Calculated properties

| Crystal | Case | Theory | Remark | Result |
|---|---|---|---|---|
| aqueous-phase oxidation by the HO₂⁻ anion of the Si–H bond in SiGe modeled as a SiH₂(GeH₃)–H cluster | 3 additional explicit water molecules, 1 M etchant, stepwise oxidation | DLPNO-CCSD(T)/CBS//B3LYP-D4 plus ωB97M-V/SMD solvation | this method missed its lab check | Gibbs free energy barrier at 25 °C (largest rise from the reactants or any preceding minimum) 69.2 kJ/mol; log10 of the per-bond transition state theory rate in s⁻¹ at 25 °C in 1 M etchant 0.7 |
| acid-promoted hydrolysis of the Sn–N linkage in Sn(OH)₃-NHSn(OH)₃, a molecular model of surface-oxidised tin nitride, by H₃O⁺ in the aqueous phase | 1 M etchant, +3 explicit H2O, hydrolytic cleavage | ωB97M-V/SMD//B3LYP-D4 | this method missed its lab check; rough, as its top isn't a saddle; the metal has fewer neighbors than in many solids, so may react far more easily than its film; the metal may hold too few waters; ωB97M-V's barriers on metals are below measured ones; forms with a further bridge, which can be much lower, were left out | Gibbs free energy barrier at 25 °C (largest rise from the reactants or any preceding minimum) 54.6 kJ/mol; log10 of the per-bond transition state theory rate in s⁻¹ at 25 °C in 1 M etchant 3.2 |
| attack of HF₂⁻ on Si(OH)₃-CH₂SiH₃ (a cluster representing SiC or SiCO) with Si–C cleavage in water | 3 further explicit waters, etchant at 1 mol/L, an alternative to the lowest path found, dissociative path | ωB97M-V/C-PCM//B3LYP-D4 | this method missed its lab check | Gibbs free energy barrier at 25 °C (largest rise from the reactants or any preceding minimum) 176.5 kJ/mol |
| hydrolytic Si–N scission by the acid H₃O⁺(aq) in a Si(OH)₃-NH₂ cluster representing silicon nitride | extra explicit waters: 6, etchant: 1 M, mechanism: associative, path: alternative to the lowest found | PBE0-D3(BJ)/SMD//B3LYP-D4 | this method missed its lab check; ωB97M-V's Si-N barriers are far below those from measured etch rates | Gibbs free energy barrier at 25 °C (largest rise from the reactants or any preceding minimum) 35.7 kJ/mol |
| reaction of the F⁻ anion with the silicon nitride model compound SiF₃-NH₂ to break the Si–N bond under aqueous conditions | explicit solvation by 3 further H2O, 1 mol dm⁻³ etchant, by an associative mechanism | ωB97M-V/C-PCM//B3LYP-D4 | this method missed its lab check; rough, as its top isn't a saddle; ωB97M-V's Si-N barriers are far below those from measured etch rates | Gibbs free energy barrier at 25 °C (largest rise from the reactants or any preceding minimum) 38.3 kJ/mol; log10 of the per-bond transition state theory rate in s⁻¹ at 25 °C in 1 M etchant 6.1 |
| aqueous cleavage of the Si-O bond of Si(OH)3-OCH3 (a cluster model of deposited SiO2) by HF2⁻ | explicit solvation by 3 further H2O, 1 mol dm⁻³ etchant, by an associative mechanism | ωB97M-V/SMD//B3LYP-D4 | this method missed its lab check | Gibbs free energy barrier at 25 °C (largest rise from the reactants or any preceding minimum) 54.4 kJ/mol; log10 of the per-bond transition state theory rate in s⁻¹ at 25 °C in 1 M etchant 3.3; log10 of the bimolecular Eyring rate constant per bond (L mol⁻¹ s⁻¹, 25 °C, dilute limit) 3.3 |
| acidic Si–C hydrolysis (cluster: Si(OSiH₃)(OH)₂-CH₃, model for: low-k SiCOH, etchant: aq. H₃O⁺) | extra explicit H2O: 3, etchant: 1 mol/L, mechanism: dissociative | r²SCAN-D4/SMD//B3LYP-D4 | this method missed its lab check; probably too high, as the hydronium must stay beside the bond | Gibbs free energy barrier at 25 °C (largest rise from the reactants or any preceding minimum) 160.3 kJ/mol; log10 of the per-bond transition state theory rate in s⁻¹ at 25 °C in 1 M etchant -15.3 |
| aqueous oxidation of the Ge-Ge bond of Ge(SiH3)2(OH)-GeH3 (a cluster model of SiGe) by HO2⁻ | 1 M etchant, 3 extra explicit solvent waters, competing path to the lowest found, oxidation in multiple steps | LC-ωPBE-D3(BJ)/SMD//B3LYP-D4 | this method missed its lab check; ωB97M-V's barriers for Ge and SiGe are far above those from measured etch rates | Gibbs free energy barrier at 25 °C (largest rise from the reactants or any preceding minimum) 111.8 kJ/mol |
| aqueous-phase B–O bond scission by H2O, assisted by NH₃, in the B(OH)₂–OSi(OH)₃ cluster model of borosilicate glass | explicit solvation by 3 further H2O, 1 mol dm⁻³ etchant, by an associative mechanism | ωB97M-V/SMD//B3LYP-D4 | this method missed its lab check | Gibbs free energy barrier at 25 °C (largest rise from the reactants or any preceding minimum) 40.8 kJ/mol; log10 of the per-bond transition state theory rate in s⁻¹ at 25 °C in 1 M etchant 5.6; log10 of the bimolecular Eyring rate constant per bond (L mol⁻¹ s⁻¹, 25 °C, dilute limit) 5.6 |
| aqueous-phase scission of the silicon–oxygen bond in Si(OSiH₃)₃-OH (a molecular model for SiO₂) by H₃PO₄ | explicit solvation by 3 further H2O, 1 mol dm⁻³ etchant, by an associative mechanism | ωB97M-V/C-PCM//B3LYP-D4 | this method missed its lab check | Gibbs free energy barrier at 25 °C (largest rise from the reactants or any preceding minimum) 69.5 kJ/mol; log10 of the per-bond transition state theory rate in s⁻¹ at 25 °C in 1 M etchant 0.6 |
| the aqueous cleavage of the Ge-Si bond of GeH(OH)2-SiH3 (a cluster model of SiGe) by HF | 3 further explicit waters, etchant at 1 mol/L, an alternative to the lowest path found, associative path | ωB97M-V/C-PCM//B3LYP-D4 | this method missed its lab check; ωB97M-V's barriers for Ge and SiGe are far above those from measured etch rates | Gibbs free energy barrier at 25 °C (largest rise from the reactants or any preceding minimum) 173.5 kJ/mol |
| F⁻-promoted aqueous Si-Si hydrolysis in SiH₂(SiH₃)-SiH₃ (Si cluster model) | 3 extra explicit H2O, [etchant] = 1 M, direct route, no adduct | DLPNO-CCSD(T)/CBS//B3LYP-D4 plus ωB97M-V/SMD solvation | this method missed its lab check; rough, as its top isn't a saddle | Gibbs free energy barrier at 25 °C (largest rise from the reactants or any preceding minimum) 120.9 kJ/mol; log10 of the per-bond transition state theory rate in s⁻¹ at 25 °C in 1 M etchant -8.4 |